Computed values

1. Sc3O (space group No. 193), neutral Sc self-interstitial (Sc_i), 24-atom supercell, O-rich conditions: SevenNet-l3i5 (machine-learned potential) formation energy 5.50 eV
2. Ac2SrS2H4 (space group No. 139), neutral S self-interstitial (S_i), simulation box of 45 atoms: LMBJ theoretical width of the largest electronic gap close to E_F 2.593 eV, theoretical gap between the highest occupied and lowest unoccupied levels 2.593 eV
3. Cu8Co (space group No. 139), (001) facet, 3.6 Å thin film: PBEsol surface energy 1.93 J/m2
4. ScIrGa2 (space group Cmcm), (110) surface, 3.8 Å film: r2SCAN surface energy 1.66 J/m2
5. Sn2CaSe3 (space group No. 12), Cu incorporated on the Ca sublattice (Cu_Ca), 1 out of 5: HSE06 theoretical width of the largest electronic gap close to E_F 0.761 eV, theoretical gap between the highest occupied and lowest unoccupied levels 0.000 eV
6. PbSn3 (space group No. 122): HSE06 enthalpy of mixing ΔH_mix with respect to pure I41/amd tin and I41/amd lead 5.485 meV per atom
7. AlCuAgMn (space group No. 216): r2SCAN max. atomic spin moment m_s 3.762 μB
8. Mn5BeTe6 (space group Cm): r2SCAN (remark: not the ground state) total magnetic moment per atom 2.08 μ_B/atom
9. RhMoTaTi (space group No. 216): HSEsol+SOC theoretical bandgap energy 0.00 eV
10. Nb2AlC MAX phase (space group P63/mmc), Bi substituting for Nb, 1 in 16: PBEsol DOS within ~0.4 eV of E_F 0.400 states/eV per atom
11. Fe2HfF8 (space group I-42m), (110) surface, 3.5 Å film: HSE06 total magnetic moment per atom 0.73 μ_B/atom
12. Ni3PtSi4Ge4 (space group I4/mmm): PBEsol enthalpy of formation -0.36 eV per atom